(1 0 0)-oriented orthorhombic Pd3Bi surface [Pmma, #51], 7.0 Å slab | DFT-HSE06 | calculated energy band gap 0.00 eV
Au8Ga2Sb [P-1], neutral Ga-on-Au antisite (11-fold site), 33-atom cell, from the pure elements | DFT-PBEsol | formation enthalpy -0.07 eV